Computed values

According to r2SCAN, substitutional Si on the Al site at the Σ5(210)[001] symmetric tilt grain boundary of CsCl-type NiAl (1.36 solutes per nm² of boundary) has a shortest Si-Ni distance of 2.31 Å, a shortest Si-Al distance of 2.84 Å, a Bader charge of the Si solute of 0.28 e and an expansion normal to the boundary, relative to the clean one of -0.01 Å.